DFT results

reaction AlCpI2* → AlCpI* + I* on Al/Co-terminated CoAl(110) by optB88-vdW//rev-vdW-DF2 (remark: this method puts whole depositions too far uphill; a bond is so stretched that an adsorbate may be little more than its pieces; close to its periodic image, so may depend on the cell's size) => ΔE_rxn (species adsorbed separately) 0.00 eV
GeS₂ in the amorphous state, reaction Ge-S + HF → Ge-F + H-S of one molecule with one Ge-S bond, at one 2.35 Å bond picked for a low transition state, with the attacked Ge bonded to 2 S, and the leaving S to 2 Ge at an angle of 83° to the bond by r2SCAN on r2SCAN+rVV10 geometries (remark: the same calculation in r2SCAN+rVV10 missed its lab check on reaction energies; a learned potential made the glass; the attacked bond doesn't fully break) => energy of the product minus that of the free molecule plus the empty glass -0.39 eV
I loss from cyclo[C(CH₂CH₃)(SiI₂)CHCHCHCH]* to the surface, giving cyclo[C(CH₂CH₃)(SiI)CHCHCHCH]* + I*, on Ni/Si-terminated NiSi(111) by optB88-vdW//rev-vdW-DF2 (remark: not checked against measurements) => ΔE_rxn (species adsorbed separately) -0.41 eV
the reaction CHCO* → CH* + CO* on Ir(111) by rev-vdW-DF2 (remark: not checked against measurements) => ΔE_rxn (species adsorbed separately) -1.31 eV
α-cristobalite SiO₂(101) with single silanols (one OH per surface Si) at 4.9 per nm², reaction O-Zr(NMe2)3* + H2O → O-Zr(NMe2)2(OH)* + HNMe2 (co-reactant's ligand exchange; following O-H* + Zr(NMe2)4 → O-Zr(NMe2)3* + HNMe2; the grafted Zr is bonded to one O and one OH of the surface), 1.63 nm² cell by RPBE//r2SCAN+rVV10 (remark: not checked against measurements; other bonds change too; the starting surface has a lower form) => energy of reaction between isolated reactants and isolated products -1.37 eV, ΔE_rxn from the separated reactants to the adsorbed products, prior to desorption -0.91 eV
bare Ru(0001), reaction HfI4 → HfI3* + I* at a full inhibitor layer of pyridine (bound by pyridine → pyridine*; 2.5 per nm²), 1.57 nm² cell by optB88-vdW//r2SCAN+rVV10 (remark: not checked against measurements; the inhibitors move aside, over an unknown barrier) => final-state energy with products adsorbed, relative to reactants at infinite separation -1.74 eV
elementary step COH* → CO* + H* at the Co/Si-terminated (100) surface of CoSi by rev-vdW-DF2 (remark: not checked against measurements) => ΔE_rxn (species adsorbed separately) -1.71 eV
loss of one H atom from adsorbed N₂H₄ to the Mo(110) surface, leaving NH₂NH* and H*, at a CH₂CHCH₂ precoverage of 2.7 per nm², 1.12 nm² cell by optB88-vdW//rev-vdW-DF2 (remark: not checked against measurements) => ΔE_rxn (species adsorbed separately) -1.42 eV
bare W(110) surface, reaction Hf(MeCp)2Me(OMe) → C14H19HfO* + H* (by C-H scission; Hf(MeCp)2Me(OMe) = methoxo(methyl)bis(methylcyclopentadienyl)hafnium) at a full inhibitor layer of trimethoxy(propyl)silane (bound by Si(nPr)(OMe)3 → SiC5H13O2* + CH2O* + ½ H2; 2.0 per nm²), 1.48 nm² cell by r2SCAN+rVV10 (remark: not checked against measurements; a product has no bond to the surface, and might desorb; the reference layer relaxed to a lower form) => final-state energy with products adsorbed, relative to reactants at infinite separation -0.08 eV
reaction Rh(MeCp)* → Rh(cyclo[C(CH2)CHCHCHCH])* + H* on Rh(211) by optB88-vdW//rev-vdW-DF2 (remark: this method puts whole depositions too far uphill) => ΔE_rxn (species adsorbed separately) -0.30 eV
bare (100) face of TiN, reaction BuSH → SH* + C4H9* (BuSH = butanethiol), 1.16 nm² cell by RPBE//r2SCAN+rVV10 (remark: not checked against measurements) => final-state energy with products adsorbed, relative to reactants at infinite separation -0.08 eV
hydroxylated monoclinic ZrO₂(001) surface with a bridging OH density of 7.5 nm⁻², reaction O-H* + Hf(NMe2)4 → O-Hf(NMe2)3* + HNMe2 (first ligand exchange), 1.07 nm² cell by rev-vdW-DF2//r2SCAN+rVV10 (remark: not checked against measurements) => energy of reaction between isolated reactants and isolated products -1.90 eV, ΔE_rxn from the separated reactants to the separated products, at the most favourable site found -2.37 eV, ΔE_rxn from the separated reactants to the adsorbed products, prior to desorption -2.38 eV, energy of desorption of the gaseous product 0.48 eV
reaction CNH* → NH* + C* on Si-terminated ZrSi2(021) (axes c < a < b) by r2SCAN+rVV10//rev-vdW-DF2 (remark: not checked against measurements) => ΔE_rxn (species adsorbed separately) -1.55 eV
Cu(100) with 1.0×10¹⁴ F/cm² on its terrace, etch step *CuF + *F → CuF2(g) (the Cu is an adatom, and takes F from the terrace), 1.01 nm² cell by rev-vdW-DF2//r2SCAN+rVV10 (remark: not checked against measurements; its electronic state is in doubt; the open-shell product is less sure) => ΔE_rxn (to separated products) 2.84 eV, ΔE_des of the gaseous product 3.01 eV
elementary step SiI₃N(C(CH₃)(NCH₃))(CH₃)* → SiI₃* + Me-amd* on CsCl-structured RuSi(110) with mixed Ru/Si termination, Me-amd: N,N'-dimethylacetamidinate by rev-vdW-DF2 (remark: not checked against measurements; a lower, chelated state may have been missed) => ΔE_rxn (species adsorbed separately) -1.98 eV
SiCl₃CH₃* → CH₃* + SiCl₃* on Si-terminated C54-TiSi₂(111) by rev-vdW-DF2 (remark: not checked against measurements) => ΔE_rxn (species adsorbed separately) -0.20 eV
otherwise H-covered Si(001)-2×1, reaction GeH3* + H* → GeH2* + H2(g) (elimination from an adsorbed fragment; the group's H leaves with the other site's H) at neighbouring atoms of two dimers in one row (Ge-GeH3 and Ge-H), 2.36 nm² cell by HSE06-D3(BJ)//r2SCAN+rVV10 with a CCSD(T) cluster correction (remark: not checked against measurements) => reaction energy with products at infinite separation 0.98 eV, pre-desorption reaction energy (to adsorbed products) 0.95 eV, energy of desorption of the gaseous product 0.03 eV
Br atom transfer from adsorbed TaBr₄ to the Al-terminated Al₃Ta(110) surface, leaving TaBr₃* by r2SCAN+rVV10//rev-vdW-DF2 (remark: this method puts whole depositions too far uphill) => ΔE_rxn (species adsorbed separately) 0.01 eV
hydrogenated amorphous silicon carbonitride (SiCN:H) with 21% H (modelled as Si46N32C26H28), reaction Si-N + HF → Si-F + H-N of one molecule with one Si-N bond, mean over 2 typical bonds by r2SCAN+rVV10 (remark: this method missed its lab check on reaction energies; the glass is a bond-switching model; this glass's gap and easiest reactions may be those of defects; many such bonds gave no path; at some sites the attacked bond doesn't fully break) => energy of the product minus that of the free molecule plus the empty glass 0.24 eV
formation of OH* and I* from HI* and O* on the Ni-terminated (100) facet of delta-Ni₂Si (axis convention b < a < c) by r2SCAN+rVV10//rev-vdW-DF2 (remark: not checked against measurements) => ΔE_rxn (species adsorbed separately) -1.72 eV
hydrogenated amorphous silicon carbide (SiC:H) with 42% H (modelled as Si40C44H60), reaction Si-CH3 + HCl → Si-Cl + CH4 of one molecule with one Si-CH3 bond, at one 1.89 Å bond picked as typical, with the attacked Si bonded to 3 C and 1 Si, and the leaving C to 3 H and 1 Si at angles of 107°, 107° and 119° to the bond by rev-vdW-DF2 on r2SCAN+rVV10 geometries (remark: the same calculation in r2SCAN+rVV10 missed its lab check on reaction energies; the glass is a bond-switching model) => ΔEr (free gas + empty glass → reacted glass + free gaseous byproduct, < 0 if favorable) -1.27 eV
the reaction Co(EtCp)2* + H* → Co(EtCp)* + EtCpH* on Si-terminated CoSi2(111), EtCpH: 1-ethylcyclopentadiene by RPBE//rev-vdW-DF2 (remark: this method puts whole depositions too far uphill) => ΔE_rxn (species adsorbed separately) -0.52 eV
SiHCl₃* dissociation to SiCl₃* + H* at the (111) surface of nickel by optB88-vdW//rev-vdW-DF2 (remark: not checked against measurements) => ΔE_rxn (species adsorbed separately) -1.29 eV
a-SiBCN containing 8 at.% H (Si₂₈B₂₄N₅₄C₈H₁₀ cell), reaction B-N + NH3 → B-NH2 + H-N of one molecule with one B-N bond, mean over 3 typical bonds by PBE0-D3(BJ) on r2SCAN+rVV10 geometries (remark: the same calculation in r2SCAN+rVV10 missed its lab check on reaction energies; the glass is a bond-switching model; this glass's gap and easiest reactions may be those of defects; at some sites the attacked bond doesn't fully break) => energy of the product minus that of the free molecule plus the empty glass -0.13 eV